Calculated properties

We ran PBE0-D3(BJ) on r2SCAN+rVV10 geometries on one N2 molecule in organosilicate glass (SiCOH) with CH3/Si = 1 (Si$_{22}$C$_{22}$O$_{33}$H$_{66}$ model) (at one supercell's bottleneck, with a closest N–H contact of 2.46 Å and its centre 1.55 Å from the nearest atom of the empty host) (remark: not checked against measurements; the glass is a bond-switching model; what the saddle joins is unconfirmed; the top is approximate, as no saddle converged) and found that its activation energy of permeability (peak of the lowest-barrier path across the glass, gas-phase reference) is 0.26 eV and its diffusion barrier (highest point on the lowest-barrier path through the glass, relative to the lowest-energy site) is 0.46 eV.

When an isolated pair of neutral Kr and Os atoms (lowest electronic state found, head-on collision, by centre-of-mass energy) is calculated with scalar-relativistic ωB97M-V (remark: not checked against measurements), the turning-point distance for a collision energy of 300 eV is 0.939 Å, the turning-point distance for a collision energy of 1000 eV is 0.692 Å and the turning-point distance for a collision energy of 3000 eV is 0.510 Å.

When the gas-phase dissociation SnH2(CF3)⁺ → SnH2⁺ (as loosely held pieces) + CF3 is calculated with ωB97M-V//ωB97X-D3(BJ) (remark: not checked against measurements), the D(0 K) is 1.44 eV.

We ran LAK on Ni12 P7 Y2 in P-6 (r²SCAN geometry) and found that its Sharvin conductance per unit area through the (0001) plane is 0.416 ×10¹⁵ S/m², its Sharvin conductance per unit area through the (10-10) plane is 0.165 ×10¹⁵ S/m², its Sharvin conductance per unit area through the (11-20) plane is 0.167 ×10¹⁵ S/m² and its Sharvin conductance per unit area through the (10-11) plane is 0.388 ×10¹⁵ S/m².